1. alpha-GaN, cadmium–zinc complex (CdGa–ZnGa), charge 0, spin 1, about C1 symmetry, nucleus: Zn with 4 N at 2.00 to 2.02 Å, part of the defect, 2.02 Å from the atom with the most spin: HSE06 (remark: the isotropic part lacks core polarization) ⁶⁷Zn principal hyperfine coupling constant (smallest in magnitude) -15.3 MHz, middle ⁶⁷Zn A-tensor principal value (ordered by magnitude) -19.7 MHz, principal component of A(⁶⁷Zn) with the largest absolute value -25.0 MHz
2. α-Al2O3 (R-3c), C on O's site next to Zn on Al's site, charge +2, spin 1/2, about C1 symmetry, nucleus: Zn with 3 O at 1.85 to 2.13 Å and 1 C at 2.11 Å, part of the defect, 2.11 Å from the atom with the most spin: HSE06 (remark: the isotropic part lacks core polarization) ⁶⁷Zn principal hyperfine coupling constant (smallest in magnitude) 42.2 MHz, middle ⁶⁷Zn A-tensor principal value (ordered by magnitude) 44.1 MHz, principal component of A(⁶⁷Zn) with the largest absolute value 57.8 MHz